DFT results

crystal; symmetry; system; method; remark; result
Al3Zr; I4/mmm, No. 139; anti-site disordering, Strukturbericht D023, LRO S = 0.90 vs. 1 for complete order and 0 for random site occupancy; r2SCAN on PBEsol geometries; -; "rough share of the projected density of states at the Fermi level (on Zr) 74 %; rough share of the projected density of states at the Fermi level (on Al) 26 %"
IrSi; Pnma; randomly placed Si vacancies, 3.0 per 100 lattice sites, or 6% of the Si sites; r2SCAN on PBEsol geometries; a cell changed shape, which a film might not allow; "rough share of the projected density of states at the Fermi level (on Si) 8 %; rough share of the projected density of states at the Fermi level (on Ir) 92 %"
HfN; Fm-3m, No. 225; randomly distributed Cl_N substitutional defects, defect-to-lattice-site ratio 12.0:100, corresponding to 24% of the nitrogen positions; r2SCAN on PBEsol geometries; "the lattice partly rebuilt itself on relaxing; a cell changed shape, which a film might not allow; not fully relaxed"; "rough share of the projected density of states at the Fermi level (on Hf) 86 %; rough share of the projected density of states at the Fermi level (on N) 11 %; rough share of the projected density of states at the Fermi level (on Cl) 2 %"
NiAl; Pm-3m, No. 221; randomly located hydrogen interstitial defects (H_i), 2.8 for every 100 atomic sites of the perfect crystal; r2SCAN on PBEsol geometries; -; "rough share of the projected density of states at the Fermi level (on Ni) 91 %; rough share of the projected density of states at the Fermi level (on Al) 9 %; rough share of the projected density of states at the Fermi level (on H) 0.0 %"